First-principles data

LiCa3OsO6 [R-3c, No. 167] was studied in r2SCAN, where its u_rms of Li along c at 298 K equals 0.106 Å, its root-mean-square displacement of lithium perpendicular to the c axis at 298 K equals 0.162 Å, its u_rms of Ca along c at 298 K equals 0.076 Å, its root-mean-square displacement of calcium perpendicular to the c axis at 298 K equals 0.079 Å, its u_rms of Os along c at 298 K equals 0.055 Å and its root-mean-square displacement of osmium perpendicular to the c axis at 298 K equals 0.058 Å. MgNb2S4 [Pnnm, No. 58] was studied in r2SCAN, where its RMS atomic displacement (S, a axis, 298 K) equals 0.071 Å, its √⟨u_b²⟩ of S at 298 K equals 0.070 Å and its u_rms of S along c at 298 K equals 0.071 Å.